Computed values

According to vdW-DF-cx+SOC, Cr1 Ir1 Ti1 Zn1(110) [F-43m, cubic] (4.3 Å thick) has a work function of 4.38 eV.

According to HSE03, Nb1 Ru3 Ta1 Ti1(110) [P4mm, tetragonal] (4.3 Å thick) has a work function of 4.43 eV.

At the PBEsol level, C1 Mg1 Ti2(11-20) [R3m, rhombohedral] (6.1 Å thick) shows a work function of 3.32 eV.

According to r2SCAN+rVV10, Ir1 Ni1 Y2(110) [Amm2, orthorhombic] (8.4 Å thick) has a work function of 3.57 eV.

According to LDA, the (11-20) surface of CaIr2O6 [P-31m] (10.5 Å film) (remark: doubtful) has a work function of 6.01 eV.

According to BEEF-vdW, the (001) surface of ThPo2Br2 [C2/m] (20.2 Å film) has a work function of 4.96 eV.

According to r2SCAN, In5 Ir1 Rh4(101) [P4/mmm, tetragonal] (12.2 Å thick) has a work function of 3.90 eV.

At the PBEsol level, Nd1 O2(010) [C2/m, monoclinic] (6.0 Å thick) shows a work function of 3.36 eV.